DFT results

[r2SCAN+rVV10] acetic acid adsorbed on Si(111), with one OH on each top Si atom, molecular adsorbate, areal density 0.87 nm⁻² (remark: an idealized termination): shortest O-H···O hydrogen bond length, from surface H to acceptor O = 1.77 angstrom, largest C-O bond length change upon adsorption = -0.031 angstrom, largest O-H bond length change upon adsorption = 0.024 angstrom, largest C-C bond length change upon adsorption = -0.007 angstrom